Computed values

[PET-OMat-S (machine-learned potential)] RuCu2Al3 (P4/mmm) (remark: without LO-TO splitting): highest Γ-point phonon frequency = 387 cm⁻¹
[MACE-MPA-0 (machine-learned potential)] IrCu3 (R-3m) (remark: without LO-TO splitting): highest Γ-point phonon frequency = 227 cm⁻¹
[SevenNet-0 (machine-learned potential)] Rh2Co3 (I4/mmm) (remark: without LO-TO splitting): highest Γ-point phonon frequency = 251 cm⁻¹
[DFT-PBEsol] Ba2SeH2 (P-3m1) (remark: without LO-TO splitting): highest Γ-point phonon frequency = 737 cm⁻¹
[DFT-PBEsol] ZrCuSn (P63mc) (remark: without LO-TO splitting): highest Γ-point phonon frequency = 220 cm⁻¹
[SevenNet-l3i5 (machine-learned potential)] Co2PdNi6 (C2/m) (remark: without LO-TO splitting): highest Γ-point phonon frequency = 290 cm⁻¹
[DFT-PBEsol] ScHfAg4 (P4/mmm) (remark: without LO-TO splitting): highest Γ-point phonon frequency = 226 cm⁻¹
[DFT-PBEsol] ordered Cd0.8Zn0.2O (R3m) (remark: without LO-TO splitting): highest Γ-point phonon frequency = 528 cm⁻¹